| formula | space group | case | functional | E_strained − E_unstrained [meV atom⁻¹] | σ_uniaxial (tensile > 0) [GPa] |
|---|---|---|---|---|---|
| delafossite CuInO2 | R-3m | -3% uniaxial strain along [0001] | DFT (r2SCAN) | 10.06 | -7.638 |